Calculated properties

The (100) surface of NpPd2Ge2 in I4/mmm (8.2 Å film) was studied in r2SCAN, where its spin polarization near E_F equals 17.68 % and its largest atomic spin magnetic moment equals 4.054 μB.
Within r2SCAN, the point defect Ta_Co in B2 CoGa (1 in 16) (remark: doubtful) is found to have a spin polarization near E_F of 15.92 %, a total spin magnetic moment of the cell of 7.696 μB and a largest atomic spin magnetic moment of 1.249 μB.
Within r²SCAN+D3(BJ), the point defect v_Pt× in VPt₂S₄Te₂ in P1̄ (36-atom cell) (remark: doubtful) is found to have a spin polarization near E_F of 13.66 % and a total spin magnetic moment of the cell of 3.942 μB.
Within PBEsol, the (110) surface of Ir3Co4Pt in P4mm (3.7 Å film) is found to have a spin polarization near E_F of -25.38 % and a largest atomic spin magnetic moment of 1.891 μB.